DFT results

Crystal & Case & Functional & Remark & Result \\
\hline
precursor complex in the gas-phase ligand metathesis of RhF$_{6}$ with BH$_{3}$ giving RhHF$_{5}$ and BH$_{2}$F & quartet & r²SCAN-D4//ωB97X-D3(BJ) & not checked against measurements & relative enthalpy ΔH at 298 K (isolated reactants taken as zero) -149.8 kJ mol⁻¹ \\
c-Si & Ge$_{Si}$-Zn$_{Si}$ complex, charge 0, spin 1, about Cs symmetry, nucleus: Si with 4 Si at 2.36 to 2.37 Å, 7.73 Å from the atom with the most spin, mean of 2 alike & r²SCAN on HSE06 geometries & the ground state is unsure & spin density integrated over the atom's Voronoi cell 0.032 electrons \\
an isolated pair of neutral Na and Cl atoms & lowest electronic state found, spin-unrestricted & scalar-relativistic LDA & unlike r2SCAN's & number of spin-up minus spin-down electrons with the atoms 0.125 Å apart 2; number of spin-up minus spin-down electrons with the atoms 0.15 Å apart 2; number of spin-up minus spin-down electrons with the atoms 0.2 Å apart 2; number of spin-up minus spin-down electrons with the atoms 0.25 Å apart 2; number of spin-up minus spin-down electrons with the atoms 0.3 Å apart 2; number of spin-up minus spin-down electrons with the atoms 0.4 Å apart 2 \\
Lu–Tl pair (neutral atoms, isolated) & lowest electronic state found, spin-unrestricted & scalar-relativistic r²SCAN & - & ⟨S^2⟩ at 0.45 Å separation 2.03; ⟨S^2⟩ at 0.5 Å separation 2.01; ⟨S^2⟩ at 0.6 Å separation 2.01; ⟨S^2⟩ at 0.7 Å separation 0.00; ⟨S^2⟩ at 0.8 Å separation 2.01; ⟨S^2⟩ at 0.9 Å separation 2.01 \\
gaseous Nb(NMe2)4 & name: tetrakis(dimethylamido)niobium & ωB97M-V//ωB97X-D3(BJ) & - & Nb(4d) character of the hole left by vertical ionisation 90 %; C(2p) character of the hole left by vertical ionisation 5 %; root-mean-square radius of the orbital emptied on vertical ionisation 1.4 Å \\
breakdown of HCOOH already adsorbed on molybdenum (321) into HCO* and OH* & - & RPBE//rev-vdW-DF2 & not checked against measurements & energy change of the surface reaction, each species adsorbed on its own -1.63 eV \\
amorphous InGaZnO4 & Zn atom (bonded to 5 O; to 4 O without the defect; 2.41 Å from the defect) at interstitial H (charge -1; as a hydroxyl; nearest metals Zn at 2.2 Å, Zn at 2.4 Å, In at 2.8 Å, Ga at 2.9 Å and Zn at 3.1 Å) & DFT-r2SCAN & such values missed their lab check; a learned potential made the glass; metals trap two of the electrons, and in HSE06 such forms are almost never as stable as charge +1; includes a lasting rearrangement of the glass & C_Q (e²qQ/h) of ⁶⁷Zn 43.1 MHz; quadrupolar asymmetry parameter η$_{Q}$ 0.73 \\
reactant complex of the gas-phase abstraction Ir(EtCp)(cod) + OH → Ir(cyclo[C(CH2CH2)CHCHCHCH])(cod) + H2O & doublet; cod: 1,5-cyclooctadiene & ωB97X-D3(BJ) & - & relative entropy at 298 K and 1 bar (vs. separated reactants) -133.2 J/(mol K); r(Ir–O) for the extra bond linking the two reactants 2.18 Å; MBO of the extra Ir–O bond between the two reactants 0.67; Hirshfeld fragment charge (first reactant) 0.30 e; spin density summed over the first reactant's atoms 0.80 \\